DFT results

At the HSE06 + SOC level, negative charge carriers (e⁻) in CdHgS$_{2}$ (space group P-4m2) shows a maximum power factor divided by relaxation time at 300 K of 1.3 ×10¹⁰ W/(m K² s), a maximum power factor divided by relaxation time at 600 K of 3.7 ×10¹⁰ W/(m K² s) and a maximum power factor divided by relaxation time at 900 K of 6.7 ×10¹⁰ W/(m K² s).
According to r2SCAN + SOC, electrons in BaLa2Ti3O10 (space group Cmcm) has a largest ratio of power factor to scattering time at 600 K with a thermopower of at least 100 μV/K in magnitude of 7.9 ×10¹⁰ W/(m K² s) and a largest ratio of power factor to scattering time at 900 K with a thermopower of at least 100 μV/K in magnitude of 12 ×10¹⁰ W/(m K² s).
According to r2SCAN + SOC, negative charge carriers (e⁻) in macedonite (lead titanate) has a maximum power factor divided by relaxation time at 300 K of 13 ×10¹⁰ W/(m K² s), a maximum power factor divided by relaxation time at 600 K of 23 ×10¹⁰ W/(m K² s) and a maximum power factor divided by relaxation time at 900 K of 33 ×10¹⁰ W/(m K² s).